DFT results

Compound, System, Theory, Remark, Result
a-Si3N4 slab terminated by NH2 (4.3 nm⁻²) and NH (4.3 nm⁻²), "(diethylamino)trimethylsilane adsorbed, 1.16 nm² cell", transition-state theory on ωB97M-V//r2SCAN+rVV10, not checked against measurements; one patch of a glass that a learned potential made; the slab has a lower form, kB T² d ln k_des/dT for molecular desorption at 250 °C 0.80 eV; log10 of the rate coefficient for molecular desorption in s⁻¹ at 150 °C 8.5; log10 of the rate coefficient for molecular desorption in s⁻¹ at 250 °C 10.4; log10 of the rate coefficient for molecular desorption in s⁻¹ at 350 °C 11.6; log10 of the rate coefficient for molecular desorption in s⁻¹ at 450 °C 12.4
"native oxide of tungsten, modeled as amorphous WO3 with 4.1 OH per nm²", "tricarbonyl(trimethylenemethane)ruthenium adsorbed on a full inhibitor layer of (dimethylamino)trimethylsilane (bound by SiMe3(NMe2) + H* → SiC3H9* + C2H7N; 2.7 per nm²), less one molecule per cell,, 1.46 nm² cell", transition-state theory on HSE06-D3(BJ)//r2SCAN+rVV10, not checked against measurements; one patch of a glass that a learned potential made; with estimated vibrations, kB T² d ln k_des/dT for molecular desorption at 250 °C 0.70 eV; log10 of the rate coefficient for molecular desorption in s⁻¹ at 150 °C 9.2; log10 of the rate coefficient for molecular desorption in s⁻¹ at 250 °C 10.8; log10 of the rate coefficient for molecular desorption in s⁻¹ at 350 °C 11.9
amorphous TiO2 with 4.1 OH per nm², "tricarbonyl(trimethylenemethane)ruthenium adsorbed on a full inhibitor layer of acetic acid (bound by AcOH + OH* → C2H3O2* + H2O; 4.1 per nm²), 1.46 nm² cell", transition-state theory on ωB97M-V//r2SCAN+rVV10, not checked against measurements; one patch of a glass that a learned potential made; with estimated vibrations, kB T² d ln k_des/dT for molecular desorption at 250 °C 0.74 eV; log10 of the rate coefficient for molecular desorption in s⁻¹ at 150 °C 8.8; log10 of the rate coefficient for molecular desorption in s⁻¹ at 250 °C 10.5; log10 of the rate coefficient for molecular desorption in s⁻¹ at 350 °C 11.6
bare TiN(100), "bis(cyclopentadienyl)dihydridomolybdenum adsorbed on a full inhibitor layer of acetylacetone (enol) (bound by Hacac → C5H7O2* + ½ H2; 3.4 per nm²), less one molecule per cell,, 1.78 nm² cell", transition-state theory on optB88-vdW//r2SCAN+rVV10, not checked against measurements; with estimated vibrations, kB T² d ln k_des/dT for molecular desorption at 250 °C 0.54 eV; log10 of the rate coefficient for molecular desorption in s⁻¹ at 150 °C 10.6; log10 of the rate coefficient for molecular desorption in s⁻¹ at 250 °C 11.9; log10 of the rate coefficient for molecular desorption in s⁻¹ at 350 °C 12.7
amorphous SiO2 with 4.1 Si-CH3 per nm², "RuO4 adsorbed, 1.45 nm² cell", transition-state theory on rev-vdW-DF2//r2SCAN+rVV10, "not checked against measurements; a lower, reacted state exists; one patch of a glass that a learned potential made; the slab may have a lower form", kB T² d ln k_des/dT for molecular desorption at 250 °C 0.32 eV; log10 of the rate coefficient for molecular desorption in s⁻¹ at 150 °C 11.5; log10 of the rate coefficient for molecular desorption in s⁻¹ at 250 °C 12.2; log10 of the rate coefficient for molecular desorption in s⁻¹ at 350 °C 12.7; log10 of the rate coefficient for molecular desorption in s⁻¹ at 450 °C 13.0
"amorphous Ta2O5 with 4.7 OH per nm², carrying the product of Mo(CO)6 → Mo(CO)5* + CO", "H2 adsorbed, 1.27 nm² cell", transition-state theory on optB88-vdW//r2SCAN+rVV10, not checked against measurements; one patch of a glass that a learned potential made; the slab has a lower form, kB T² d ln k_des/dT for molecular desorption at 250 °C 0.07 eV; log10 of the rate coefficient for molecular desorption in s⁻¹ at 150 °C 11.8; log10 of the rate coefficient for molecular desorption in s⁻¹ at 250 °C 12.0; log10 of the rate coefficient for molecular desorption in s⁻¹ at 350 °C 12.1; log10 of the rate coefficient for molecular desorption in s⁻¹ at 450 °C 12.1
amorphous HfO2 with 6.7 OH per nm², "MoCl5 adsorbed on a full inhibitor layer of acetylacetone (enol) (bound by Hacac + OH* → C5H7O2* + H2O; 3.3 per nm²), less one molecule per cell,, 1.19 nm² cell", transition-state theory on r2SCAN+rVV10, not checked against measurements; one patch of a glass that a learned potential made; with estimated vibrations, kB T² d ln k_des/dT for molecular desorption at 400 °C 0.68 eV; log10 of the prefactor of molecular desorption in s⁻¹ at 400 °C 16.5; log10 of the rate coefficient for molecular desorption in s⁻¹ at 250 °C 10.0; log10 of the rate coefficient for molecular desorption in s⁻¹ at 400 °C 11.5; log10 of the rate coefficient for molecular desorption in s⁻¹ at 550 °C 12.4
clean Pt(111) surface, "tricarbonyl(trimethylenemethane)ruthenium adsorbed on a full inhibitor layer of bis(dimethylamino)dimethylsilane (bound by SiMe2(NMe2)2 → SiC6H17N2* + ½ H2; 1.2 per nm²), less one molecule per cell,, 1.67 nm² cell", transition-state theory on r2SCAN+rVV10, not checked against measurements; with estimated vibrations, kB T² d ln k_des/dT for molecular desorption at 250 °C 4.04 eV; log10 of the prefactor of molecular desorption in s⁻¹ at 250 °C 18.9; log10 of the rate coefficient for molecular desorption in s⁻¹ at 150 °C -29.3; log10 of the rate coefficient for molecular desorption in s⁻¹ at 250 °C -20.1; log10 of the rate coefficient for molecular desorption in s⁻¹ at 350 °C -13.8
"NH2/NH3-terminated AlN(0001), with NH2 on 3/4 and NH3 on 1/4 of the topmost Al atoms", "RuO4 adsorbed, 1.00 nm² cell", transition-state theory on HSE06-D3(BJ)//r2SCAN+rVV10, not checked against measurements; the polar slab has an unscreened field, kB T² d ln k_des/dT for molecular desorption at 250 °C 0.32 eV; log10 of the rate coefficient for molecular desorption in s⁻¹ at 150 °C 11.3; log10 of the rate coefficient for molecular desorption in s⁻¹ at 250 °C 12.0; log10 of the rate coefficient for molecular desorption in s⁻¹ at 350 °C 12.5; log10 of the rate coefficient for molecular desorption in s⁻¹ at 450 °C 12.8
clean Mo(110) surface, "MoCl5 adsorbed on a full inhibitor layer of 1,2,4-triazole (bound by triazole → C2H3N3*; 2.6 per nm²), less one molecule per cell,, 1.54 nm² cell", transition-state theory on rev-vdW-DF2//r2SCAN+rVV10, not checked against measurements; with estimated vibrations, kB T² d ln k_des/dT for molecular desorption at 400 °C 6.42 eV; log10 of the rate coefficient for molecular desorption in s⁻¹ at 250 °C -43.9; log10 of the rate coefficient for molecular desorption in s⁻¹ at 400 °C -30.0; log10 of the rate coefficient for molecular desorption in s⁻¹ at 550 °C -21.3
amorphous Al2O3 with 7.2 OH per nm², "Mo(CO)6 adsorbed on a full inhibitor layer of butylamine (bound by BuNH2 + OH* → C4H10N* + H2O; 3.6 per nm²), less one molecule per cell,, 1.11 nm² cell", transition-state theory on HSE06-D3(BJ)//r2SCAN+rVV10, not checked against measurements; one patch of a glass that a learned potential made; the slab has a lower form; with estimated vibrations, kB T² d ln k_des/dT for molecular desorption at 250 °C 0.59 eV; log10 of the rate coefficient for molecular desorption in s⁻¹ at 150 °C 9.4; log10 of the rate coefficient for molecular desorption in s⁻¹ at 250 °C 10.7; log10 of the rate coefficient for molecular desorption in s⁻¹ at 350 °C 11.6
clean W(110) surface, "tricarbonyl(trimethylenemethane)ruthenium adsorbed on a full inhibitor layer of butanethiol (bound by BuSH → C4H9* + S* + ½ H2; 2.7 per nm²), 1.48 nm² cell", transition-state theory on r2SCAN+rVV10, not checked against measurements; with estimated vibrations, kB T² d ln k_des/dT for molecular desorption at 250 °C 0.48 eV; log10 of the prefactor of molecular desorption in s⁻¹ at 250 °C 17.6; log10 of the rate coefficient for molecular desorption in s⁻¹ at 150 °C 11.8; log10 of the rate coefficient for molecular desorption in s⁻¹ at 250 °C 12.9
"hydroxylated monoclinic ZrO2(-111), with 4.5 bridging OH per nm²", "tetrakis(dimethylamido)hafnium adsorbed on a full inhibitor layer of aniline (bound by aniline + OH* → C6H6N* + H2O; 2.3 per nm²), 1.33 nm² cell", transition-state theory on r2SCAN+rVV10, not checked against measurements; it binds more strongly between the inhibitors; rates may be too high at low temperature; with estimated vibrations, kB T² d ln k_des/dT for molecular desorption at 250 °C 0.87 eV; log10 of the prefactor of molecular desorption in s⁻¹ at 250 °C 19.1; log10 of the rate coefficient for molecular desorption in s⁻¹ at 150 °C 8.7; log10 of the rate coefficient for molecular desorption in s⁻¹ at 250 °C 10.7; log10 of the rate coefficient for molecular desorption in s⁻¹ at 350 °C 12.0
bare Cu(111), "RuO4 adsorbed on a full inhibitor layer of acetic acid (bound by AcOH → C2H3O2* + ½ H2; 6.7 per nm²), less one molecule per cell,, 1.48 nm² cell", transition-state theory on optB88-vdW//r2SCAN+rVV10, "not checked against measurements; the inhibitors move aside, over an unknown barrier; with estimated vibrations", kB T² d ln k_des/dT for molecular desorption at 250 °C 1.74 eV; log10 of the rate coefficient for molecular desorption in s⁻¹ at 150 °C -3.7; log10 of the rate coefficient for molecular desorption in s⁻¹ at 250 °C 0.3; log10 of the rate coefficient for molecular desorption in s⁻¹ at 350 °C 2.9
amorphous InGaZnO4 with 6.9 OH per nm², "tetrakis(dimethylamido)hafnium adsorbed on a full inhibitor layer of aniline (bound by aniline + OH* → C6H6N* + H2O; 4.3 per nm²), less one molecule per cell,, 1.16 nm² cell", transition-state theory on HSE06-D3(BJ)//r2SCAN+rVV10, not checked against measurements; one patch of a glass that a learned potential made; the slab has a lower form; with estimated vibrations, kB T² d ln k_des/dT for molecular desorption at 250 °C 0.86 eV; log10 of the rate coefficient for molecular desorption in s⁻¹ at 150 °C 8.8; log10 of the rate coefficient for molecular desorption in s⁻¹ at 250 °C 10.8; log10 of the rate coefficient for molecular desorption in s⁻¹ at 350 °C 12.1
clean Co(0001) surface, "MoO2Br2 adsorbed, 0.84 nm² cell", transition-state theory on r2SCAN+rVV10, the adsorbed molecule has a nearly broken bond, kB T² d ln k_des/dT for molecular desorption at 250 °C 3.02 eV; log10 of the prefactor of molecular desorption in s⁻¹ at 250 °C 17.4; log10 of the rate coefficient for molecular desorption in s⁻¹ at 150 °C -18.6; log10 of the rate coefficient for molecular desorption in s⁻¹ at 250 °C -11.7; log10 of the rate coefficient for molecular desorption in s⁻¹ at 350 °C -7.0; log10 of the rate coefficient for molecular desorption in s⁻¹ at 450 °C -3.7